Simulation summary

- TiLi$_{2}$F$_{6}$ (P-31m): rev-vdW-DF2 hole mass (harmonic mean over directions) 2.160 m_e
- Sc$_{2}$CsRbS$_{4}$ (P-6m2): WC hole mass (harmonic mean over directions) 0.588 m_e
- CuK$_{4}$RbO$_{2}$S (P4/mmm): GGA-PBEsol (remark: doubtful) hole mass (harmonic mean over directions) 3.219 m_e
- filled beta-cristobalite-type TaCsN$_{2}$: DFT-LDA (remark: doubtful) hole mass (harmonic mean over directions) 0.472 m_e
- Y$_{3}$SeS$_{2}$F$_{3}$ (R32): HSE hole mass (harmonic mean over directions) 0.582 m_e, energy of mixing from YSeF and YSF in the P-6m2 structure 6.874 meV/atom
- Zn$_{3}$AsBrCl$_{2}$ (Pm): GGA-PBEsol hole mass (harmonic mean over directions) 0.287 m_e, shear modulus (Hill average) 12.51 GPa, Young's modulus (Hill average) 32.51 GPa, highest zone-centre vibration of the computed cell 300.2 cm⁻¹, energy of mixing from Zn3AsCl3 and Zn3AsBr3 in the Pm structure 6.066 meV/atom, Poisson's ratio (Hill average) 0.300
- Zr$_{2}$Lu$_{2}$O$_{7}$ pyrochlore: GGA-PBEsol hole mass (harmonic mean over directions) 1.211 m_e, shear modulus (Hill average) 91.95 GPa, Young's modulus (Hill average) 235.4 GPa, elastic constant C11 321.3 GPa, elastic constant C12 107.1 GPa
- Sr$_{4}$Se$_{2}$BrCl$_{3}$ (Cm): GGA-PBEsol (remark: doubtful) hole mass (harmonic mean over directions) 0.935 m_e